First-principles data

α-quartz SiO2(0001) surface with 9.7 geminal OH groups per nm², etch step (*O)SiF3 + ClF3(g) → *OClF2 + SiF4(g) (ClF3 breaking the last Si-O back bond; once the site has reacted with 1 HF), periodic slab with a lateral area of 1.44 nm² by r2SCAN+rVV10 → E_HOMO − E_vac of the slab before reaction -8.18 eV, lowest unoccupied orbital energy of the initial slab on the absolute vacuum scale -1.93 eV, highest occupied orbital energy ε_HOMO of the slab relative to E_vac (post-step, any volatile product removed) -8.27 eV, E_LUMO − E_vac of the slab (after the step, any gaseous product desorbed) -5.14 eV
(2×1)-reconstructed Si0.5Ge0.5(100) surface with each dimer atom terminated by one hydrogen atom, etch step H(g) → H (on the site's neighbour Si), with none of the surface's bonds parted (the first reaction of H• near the Ge-Si back bond of (*Ge)(*Si)GeH2; once the site has reacted with 1 H2), near the site: one Si that starts bonded to Si at 2.35, Si at 2.37, Si at 2.38 and Ge at 2.39 Å, 1.22 nm² cell by r2SCAN+rVV10 (remark: its k-points omit Γ, so the gap may be too wide; one random arrangement of the alloy) → E_HOMO − E_vac of the slab before reaction -5.07 eV, lowest unoccupied orbital energy of the initial slab on the absolute vacuum scale -3.31 eV
Ge(111) with a monolayer of H (one on each outermost Ge atom), etch step (*Ge)Ge(OH)3 + H2O(g) + NH3(g) → *GeH + Ge(OH)4(g) + NH3(g) (H2O breaking the last Ge-Ge back bond, with NH3 as the proton's relay; once the site has reacted with 2 H2O), periodic slab with a lateral area of 1.25 nm² by r2SCAN+rVV10 (remark: its k-points omit Γ, so the gap may be too wide) → E_HOMO − E_vac of the slab before reaction -4.72 eV, lowest unoccupied orbital energy of the initial slab on the absolute vacuum scale -3.22 eV
a-Si2N2O slab carrying 1.7 NH2, 3.4 OH and 3.4 NH per nm² of surface, etch step (*N)(*O)2SiF + HF(g) + HF(g) → (*O)2SiF2 + *NH + HF(g) (HF breaking the Si-N back bond, with a second HF as the proton's relay), reacting Si (pre-reaction bonds Si–F 1.59, Si–O 1.62/1.62, Si–N 1.70 Å), 1.70 Å bond broken, 1.18 nm² slab cell by r2SCAN+rVV10 (remark: one patch of a glass that a learned potential made; one site of one small amorphous model; the surface is metastable, as it has a lower form) → E_HOMO − E_vac of the slab before reaction -6.01 eV, lowest unoccupied orbital energy of the initial slab on the absolute vacuum scale -1.52 eV
F-terminated Si(100)-(2×1) (one F per dimer atom), etch step CF3(g) → CF3 (on the site's neighbour Si), with none of the surface's bonds parted (the first reaction of CF3• near the Si-Si back bond of (*Si)2(*SiF)SiF), periodic slab with a lateral area of 1.18 nm² by r2SCAN+rVV10 (remark: its k-points omit Γ, so the gap may be too wide) → E_HOMO − E_vac of the slab before reaction -6.77 eV, lowest unoccupied orbital energy of the initial slab on the absolute vacuum scale -5.34 eV
(0001) face of β-Si3N4 bearing 6.0 OH and 6.0 NH per 100 Å², reaction O-H* + InMe3 → O-InMe2* + CH4 (first ligand exchange), periodic cell with a 1.50 nm² cross section by r2SCAN+rVV10 (remark: one edge is a state of the slab's back) → E_HOMO − E_vac of the slab before the reaction step -6.62 eV, position of the initial slab's lowest empty electronic state relative to E_vac -1.99 eV, highest occupied orbital energy E_HOMO of the reacted slab (vacuum level at zero, any gaseous product desorbed) -5.75 eV
Al2O3(1-102) (α phase) with a fluorinated surface of 8.2 terminal and 8.2 bridging F per square nanometre, etch step *AlF + *O + HF(g) + H2O(g) → *AlF-F + *O-H + H2O(g), where F is shared with Al (HF splitting its H-F bond over AlF and O, with H2O as the proton's relay), at a site with one Al that starts bonded to O at 1.83, O at 1.85, O at 1.88, O at 1.94, O at 2.00 and F at 1.93 Å, 1.22 nm² cell by r2SCAN+rVV10 (remark: the surface is metastable, as it has a lower form) → E_HOMO − E_vac of the slab before reaction -11.29 eV, lowest unoccupied orbital energy of the initial slab on the absolute vacuum scale -5.05 eV